DFT results

We ran PBEsol on r2SCAN geometries on dissolved Y in iridium monosilicide (space group Pnma, No. 62) (chemical potentials bounded by the elemental phases or spontaneous vacancy formation, competing compounds not considered) (remark: the same calculation in r2SCAN missed its lab check; this route is in doubt) and found that its equilibrium activation energy of diffusion by Ir vacancies, from its most stable site (Ir-rich) is 4.32 eV and its equilibrium activation energy of diffusion by Ir vacancies, from its most stable site (Si-rich) is 2.12 eV.
We ran RPBE on r2SCAN geometries on dissolved Sc in iridium dioxide (space group P4₂/mnm, No. 136) (chemical potentials bounded by the elemental phases or spontaneous vacancy formation, competing compounds not considered) (remark: the same calculation in r2SCAN missed its lab check) and found that its equilibrium activation energy of diffusion by Ir vacancies, from its most stable site (Ir-rich) is 6.20 eV and its equilibrium activation energy of diffusion by Ir vacancies, from its most stable site (O-rich) is 4.38 eV.